Calculated properties

[rev-vdW-DF2] SiH₃SiHSiH₃ on the Co/Si-terminated CoSi(100) surface at an initial Si adatom coverage of 13.7 nm⁻², simulation cell of 1.17 nm² in the surface plane (remark: this method missed its lab check on clean surfaces): formation energy (against SiH4(g) and H2(g)) = -1.02 eV, change in adsorption energy from the clean surface (positive if weaker) = 2.48 eV
[PBEsol] α-cristobalite SiO2(101) with 4.9 single silanols per nm², band of the Si-O stretch of OH bonded to Hf and Si (one mode per cell) at the reacting site after the step O-HfCl(OH)2* + H2O → O-Hf(OH)3* + HCl (earlier: HfCl4 binds at O-H and loses Cl as HCl, then H2O replaces the grafted group's Cl with OH, releasing HCl (twice)), 1.6 nm² cell (remark: not checked against measurements; the product may have lower forms): infrared intensity (per cell, field normal to the surface) = 35 km/mol
[rev-vdW-DF2] Si(001)-(2×1) with its outermost layer of Ge, otherwise H-terminated, band of the symmetric Ge-Si stretch of Si bonded to two Ge (one mode per cell) at the reacting site after the step SiH2* → Si* + H2(g) (bridging the two atoms of one dimer (Ge and Ge)), lateral cell size 2.4 nm² (remark: the product may have lower forms): mean length of the stretching bonds = 2.360 Å
[RPBE//r²SCAN+rVV10] initially bare 4H-SiC(11-20), after adsorbing 29.8 O per nm², reaction H2O(g) → O(surface) + H2(g), 1.07 nm² cell (remark: r2SCAN+rVV10 missed its lab check on metals; a rebuilt layer, which a real surface needn't reach): mean reaction energy (from zero up to this coverage) = -0.69 eV
[r²SCAN on r²SCAN+rVV10 geometries] hydroxylated monoclinic HfO2(-111), with 2.3 terminal OH and 2.3 bridging OH per nm², surface Hf atom (bonded to 6 O, and to C of the adsorbate; 1.6 Å below the adsorbate-free surface's top heavy atom) beside the adsorbed product of the step Ni(CO)4 → Ni(CO)3* + CO, coverage 0.76 per nm² (remark: the product may have lower forms; less sure, as electrons probably drifted into a level that the hole pulls down): Bader charge of Hf (with the core hole, counting its charge) = 2.71 e
[RPBE] a single Bi adatom on Ti(0001) (remark: the same calculation in r2SCAN+rVV10 missed its lab check on barriers): hopping diffusion barrier in the easiest direction = 0.050 eV
[HSE06] α-Al2O3 (space group R-3c), Cl on O's site next to Ga on Al's site, in its lowest form at each charge (remark: not checked against measurements): lowest principal value of the elastic dipole (positive if it expands the crystal) (charge -1, Fermi level at the valence band top) = 25.5 eV, middle principal value of the elastic dipole (positive if it expands the crystal) (charge -1, Fermi level at the valence band top) = 44.4 eV, highest principal value of the elastic dipole (positive if it expands the crystal) (charge -1, Fermi level at the valence band top) = 51.2 eV
[r²SCAN with half a core hole] amorphous Ga-Zn-O with Ga:Zn = 1:2, O atom (neighbours Zn at 1.90 Å (which has 4 O), Zn at 1.98 Å (4 O), Zn at 1.98 Å (4 O), Zn at 2.03 Å (4 O)), quenched structure 4, no defects, broadening of 1 eV, energy axis shifted so the ZnO peak matches experiment (remark: such values missed their lab check; a learned potential made the glass): onset of the O K-edge absorption (where the cross-section reaches 0.25 Mb) = 532.17 eV, centroid of the O K-edge absorption (over 528 to 548 eV) = 538.76 eV, peak energy of the O K-edge absorption (1st of 2 peaks) = 536.2 eV, peak energy of the O K-edge absorption (2nd of 2 peaks) = 542.4 eV
[TASK] indium on the hafnium site near the interface of a-HfO₂ on a-InGa₃Zn₂O₈, a-HfO₂ side, 5.7 Å from interface 1, site with 7 O nearest neighbors (remark: one site in one model; the glass itself may hold the carrier; involves a charge at which the stack's own anions bond to each other; the same calculation in HSE06 missed its lab check): transition level above valence band of amorphous InGa3Zn2O8 (+1/-1) = 0.63 eV
[HSE06] sphalerite (zinc sulphide), zinc–sulfur divacancy (v_Zn–v_S), charge-state-specific ground-state geometry (remark: not checked against measurements): transition level above the valence band top at a hydrostatic volume change of -1.5% (0/-2) = 2.379 eV, transition level above the valence band top at a hydrostatic volume change of +1.5% (0/-2) = 2.615 eV, transition level above the valence band top at -2% biaxial strain in the (001) plane in the most favourable orientation (0/-2) = 2.315 eV, transition level above the valence band top at +2% biaxial strain in the (001) plane in the most favourable orientation (0/-2) = 2.535 eV, transition level above the valence band top at -1% strain under uniaxial stress along [110] in the most favourable orientation (0/-2) = 2.419 eV, transition level above the valence band top at +1% strain under uniaxial stress along [110] in the most favourable orientation (0/-2) = 2.502 eV
[r²SCAN with semicore states] amorphous In-Ga-Zn oxide (In:Ga:Zn = 5:1:3), O atom (bonded to 1 In and 2 Ga at 1.86 to 2.17 Å), defect-free, quenched sample 6 (remark: such values missed their lab check; a learned potential made the glass): quadrupole coupling C_Q of ¹⁷O = 6.23 MHz
[HSE06] diamond-cubic germanium, P–vacancy pair (E center) (v_Ge–P_Ge), at the measured lattice, charge -2, spin 1/2, about Cs symmetry, nucleus: Ge with 4 Ge at 2.46 to 2.51 Å, 4.43 Å from the atom with the most spin, mean of 2 alike (remark: probably depends on the cell's size; sensitive to the k-mesh; the isotropic part lacks core polarization): principal ⁷³Ge hyperfine value (smallest in size) = -6.57 MHz, principal ⁷³Ge hyperfine value (middle in size) = -6.62 MHz, principal ⁷³Ge hyperfine value (largest in size) = -9.18 MHz
[r2SCAN] Nb diffusion along the bcc Mo Σ3[11̄0](111) STGB (remark: this method missed its lab check): energy of the substitutional Nb above the most stable state of Nb there = 0.00 eV, energy of the pair of substitutional Nb and a vacancy on Mo sites above the most stable state of Nb there = 0.83 eV, energy of the Nb interstitial or interstitialcy above the most stable state of Nb there = 0.90 eV
[r²SCAN+rVV10] a free-standing (-101) film of 8 cation layers cut from monoclinic (P21/c) ZrO2, with 3 NH3 taken up on each face per 35 Å² cell (remark: not checked against measurements; sensitive to the arrangement of H; the k-mesh can miss a band edge): ionisation energy (mean of both faces) = 4.35 eV
[HSE06] zincblende gallium phosphide, B interstitial (remark: a charge may not be stable; a lower state may be missing; a further charge may be stable; this method missed its lab check): highest stable charge = 3 e
[optB88-vdW//rev-vdW-DF2] reaction Ir(EtCp)(cod)* → Ir(EtCp)* + cod* on Ir(211) precovered with 7.7 NH per nm², 1.82 nm² cell, cod: 1,5-cyclooctadiene (remark: the same calculation in rev-vdW-DF2 missed its lab check on clean surfaces' barriers; an adsorbed state may be short-lived; the path may rise further; only an estimate, as no saddle converged): activation barrier from the adsorbed reactant = 2.24 eV
[r²SCAN on HSE06 geometries] β-gallium(III) oxide, vacancy–Li complex (v_O–Li_Ga), charge +2, spin 1, on the Ga site with 4 O at a mean 1.84 Å and the O site with 3 Ga at a mean 1.91 Å, about Cs symmetry, nucleus: Li with 3 O at 1.76 to 1.84 Å, part of the defect, 1.84 Å from the atom with the most spin: isotropic ⁷Li hyperfine coupling a = -5.37 MHz, axial ⁷Li hyperfine coupling b (A∥ = a + 2b) = 1.70 MHz, quadrupole coupling eQVzz/h of ⁷Li = -0.42 MHz, net spin on the atom (in its Voronoi cell) = -0.008 electrons
[HSE06 on r²SCAN+rVV10 geometries] (Mg, Zr) co-doped layered hexagonal AlN with 16.7% Mg and 16.7% Zr on the cation sites, layers held flat, pinned to the wurtzite polymorph's (0001) surface mesh, biaxial in-plane strain of +2%, cation disorder from a single Al₃₂Mg₈Zr₈N₄₈ SQS (remark: not checked against measurements): highest filled level relative to the wurtzite film's (aligned at the anions) = 0.67 eV, lowest empty level relative to the wurtzite film's (aligned at the anions) = -0.58 eV
[HSE06] ZB indium phosphide, vacancy–P complex (v_In–P_In), charge 0, spin 1/2, about Cs symmetry, nucleus: P with 4 P at 2.18 to 2.27 Å, part of the defect, 6.6 Å from the atom with the most spin (remark: a lower, rearranged state exists; the isotropic part lacks core polarization): principal ³¹P hyperfine value (smallest in size) = -1.93 MHz, principal ³¹P hyperfine value (middle in size) = -2.86 MHz, principal ³¹P hyperfine value (largest in size) = -2.91 MHz
[optB88-vdW//rev-vdW-DF2] dissociation of adsorbed SiH₃CH₃ into adsorbed SiH₂CH₃ and adsorbed H on Ni-terminated δ-Ni₂Si(100), axes ordered b < a < c, at a CH₃ precoverage of 7.6 nm⁻², simulation cell of 1.05 nm² in the surface plane (remark: the same calculation in rev-vdW-DF2 missed its lab check on clean surfaces' barriers; the surface itself rearranges; the layer rearranges into a higher form than its reference, and a lower one may exist; the search may have missed a lower arrangement of the layer; getting through the layer probably has a higher barrier): reverse activation barrier from the separately adsorbed products = 0.49 eV
[HSE06 ΔSCF on r²SCAN+rVV10 geometries] bare AlN(10-10), Hf atom (bonded to 3 N and H, and to 2 N of the surface) of adsorbed HfCp(NMe2)3 (with a ligand detached from its metal), coverage 0.59 per nm² (remark: not checked against measurements; partly dissociated, with a bond stretched by over 18%; at best metastable, as a reacted form is lower; less sure for a transition metal in a compound): core-level Hf 4f7/2 binding-energy shift (relative to Hf bonded to 3 N and 5 C in gaseous HfCp(NMe2)3) = 1.11 eV
[a mean-field microkinetic model on r²SCAN+rVV10//rev-vdW-DF2 (worse than guessing on published processes)] thermal atomic layer deposition of ZrAl₃ on the Al-terminated (110) surface of D0₂₃ ZrAl₃ using sequential ZrBr₄, Al(CH₃)₃ and H₂ pulses, doses: 10 Pa for 2 s then 100 Pa for 10 s then 100 Pa for 10 s, with 5 s purges (remark: this model missed its lab check; saturation is unsure, as dense layers rebuild the surface; growth, with solid C favoured; the co-reactant alone keeps depositing its own metal): net Al growth per cycle (300 °C) = 2.7 atoms/nm², net Zr growth per cycle (300 °C) = 0.90 atoms/nm²